{"compound": "gaseous InBr2", "system": "name: indium dibromide", "method": "ωB97M-V//ωB97X-D3(BJ)", "bromine 4p content of the orbital vacated by vertical electron removal [%]": 40, "indium 5s content of the orbital vacated by vertical electron removal [%]": 39, "indium 5p content of the orbital vacated by vertical electron removal [%]": 15, "portion of the vertically ionised orbital falling outside the shells occupied in the free atoms [%]": 5, "RMS radius of the orbital vacated by vertical ionization [Å]": 2.2}
{"compound": "iron substituting for tungsten next to one hydrogen adatom in free-standing monolayer 2H-WSe₂", "method": "rev-vdW-DF2", "remark": "the same atoms are lower as another defect; its spin or shape changed in this method; not checked against measurements", "binding energy for neutral pair from neutral constituents (> 0 is attractive) [eV]": 1.48}
{"compound": "gas-phase dissociative ionization e⁻ + PMe2(SMe) → PMe(SMe) + CH3⁺ + 2 e⁻", "method": "PBE0-D3(BJ)//ωB97X-D3(BJ)", "remark": "not checked against measurements", "thermochemical onset at 0 K [eV]": 12.79}
{"compound": "vacant O site near the boundary between non-crystalline Al₂O₃ and non-crystalline In₃GaZn₂O₈", "system": "d = 0.1 Å from interface 1 into a-In₃GaZn₂O₈, first shell 1 Al / 1 Ga / 1 In", "method": "HISS", "remark": "one site in one model; a lower structure may be missing; the same calculation in HSE06 missed its lab check", "Hubbard U of the defect level, U_eff, with q = +1 as the middle charge state [eV]": -1.48}
{"compound": "Hf(HCl)(NH) adsorbed on Hf/N-terminated HfN(100)", "method": "rev-vdW-DF2", "remark": "the program warned about an electronic state; some starts fell apart, so it may be short-lived", "adsorbate net charge from Bader charge analysis [e]": -0.49, "ΔΦ upon adsorption (1 adsorbate per 1.03 nm²) [eV]": 0.19, "highest-frequency harmonic mode of the adsorbate [cm-1]": 3398}
{"compound": "gas-phase ion-pair formation e⁻ + Si(nPr)Cl2 → SiCl2⁻ + nPr⁺ (rearranged) + e⁻", "method": "CCSD(T)//ωB97X-D3(BJ)", "remark": "not checked against measurements", "thermochemical onset at 0 K [eV]": 8.03}
{"compound": "reaction [Ag(H₂O)₄]⁺ + C₂H₂N₃⁻ ⇌ [Ag(C₂H₂N₃)(H₂O)] + 3 H₂O in aqueous solution", "system": "ligand, in any protonation state: 1,2,4-triazole", "method": "r²SCAN-D4/SMD//B3LYP-D4 with 12 explicit outer waters", "remark": "the same calculation in ωB97M-V/SMD missed its lab check; the method's mean absolute error on like measurements is 1.9 log units", "log10 K_assoc at T = 25 °C": 6.2}
{"compound": "dimerized Si(100)-(2×1) with one terminal Si-Cl bond per dimer atom", "system": "etch step (*Si)2(*SiCl)SnCl + HCl(g) → (*Si)2SnCl2 + *SiHCl (HCl breaking the Sn-Si dimer bond; Sn in place of the reacting Si atom), 1.18 nm² slab model", "method": "r²SCAN+rVV10", "remark": "not checked against measurements", "binding energy of the reactant to the surface (negative if bound) [eV]": -0.20, "product energy relative to the separated reactants [eV]": 0.10}
{"compound": "low-density amorphous SiO₂ network", "system": "one CH4 molecule, lowest-energy site in one cell, centered 3.2 Å from the nearest atom of the pristine glass, shortest contact H–O 2.68 Å", "method": "rev-vdW-DF2 on r²SCAN+rVV10 geometries", "remark": "not checked against measurements; the glass is a bond-switching model", "solution energy (relative to the free gas, negative if bound) [eV]": -0.27}
{"compound": "the reaction CH2N* → HCN* + H* on Ru/Si-terminated CsCl-type RuSi(110)", "method": "harmonic transition-state theory on RPBE//rev-vdW-DF2", "lg(k_fwd/s⁻¹) at 200 °C": -0.7, "lg(k_fwd/s⁻¹) at 300 °C": 1.8, "lg(k_fwd/s⁻¹) at 400 °C": 3.5, "common logarithm of the rate constant of the back reaction in s⁻¹ per site, at 300 °C and unit coverages": 5.3}
{"compound": "monolayer MoSe2", "system": "etch step Cl2(g) → Cl (held as an anion, near the surface but with no covalent bond to it) + Cl (on 1 Se) (Cl2 breaking its Cl-Cl bond), 1.51 nm² cell", "method": "transition-state theory on r²SCAN+rVV10", "remark": "not checked against measurements", "log10(rate/s⁻¹) per free site, from the gas at 1 Torr and 25 °C": -11.0, "log10(rate/s⁻¹) per free site, from the gas at 1 Torr and 250 °C": -5.1, "log10(rate/s⁻¹) per free site, from the gas at 1 Torr and 600 °C": -1.8, "log10 of the rate constant (s⁻¹) from the adsorbed state at 25 °C": -5.6, "log10 of the rate constant (s⁻¹) from the adsorbed state at 250 °C": 2.1, "log10 of the rate constant (s⁻¹) from the adsorbed state at 600 °C": 6.2}
{"compound": "the reaction MoF3* → MoF2* + F* on Mo/N-terminated β-Mo2N(001)", "method": "optB88-vdW//rev-vdW-DF2", "remark": "this method puts whole depositions too far uphill", "Δ_rE for separately adsorbed species [eV]": -0.08}
{"compound": "Mo", "space_group": "Im3̄m, #229", "system": "under uniaxial strain perpendicular to (110), in-plane lattice parameters fixed", "method": "DFT (r2SCAN)", "length of the most stretched Mo–Mo bond at 0% tensile strain [Å]": 2.729, "length of the most stretched Mo–Mo bond at 1.2% tensile strain [Å]": 2.751, "length of the most stretched Mo–Mo bond at 3% tensile strain [Å]": 2.784, "length of the most stretched Mo–Mo bond at 6% tensile strain [Å]": 2.839, "length of the most stretched Mo–Mo bond at 9% tensile strain [Å]": 2.895, "length of the most stretched Mo–Mo bond at 12% tensile strain [Å]": 2.952}
{"compound": "gallium-doped AlN, hexagonal BN-like polymorph with planarity enforced, 66.7% cation-site doping", "system": "σ = 0, single SQS configuration, Ga₃₂Al₁₆N₄₈", "method": "r²SCAN+rVV10", "remark": "not checked against measurements", "ΔE relative to wurtzite [meV per formula unit]": 434.1}
{"compound": "erbium-doped AlN, hexagonal BN-like polymorph with planarity enforced, 8.33% cation-site doping", "system": "σ = 0, single SQS configuration, Al₄₄Er₄N₄₈", "method": "DFT (PBEsol)", "remark": "not checked against measurements", "unit-cell parameter a [Å]": 3.357, "unit-cell parameter c [Å]": 4.232}
{"compound": "interstitial O near the interface of amorphous Al2O3 on amorphous InGa3Zn2O8", "system": "0.9 Å into the amorphous InGa3Zn2O8 from interface 2, bonded to 1 Al + 1 In + 1 O at charge +2, bonded to 1 Ga + 1 In + 1 Zn at charge -2, Fermi level at the VBM of amorphous InGa3Zn2O8, against O2 molecules", "method": "DFT (r2SCAN)", "remark": "one site in one model; not checked against measurements", "formation energy (q = +1) [eV]": 0.99, "formation energy (q = 0) [eV]": 0.88}